{"compound": "AgZnSbO4", "space_group": "No. 82", "method": "DFT-PBEsol", "enthalpy of formation [eV atom⁻¹]": -0.95}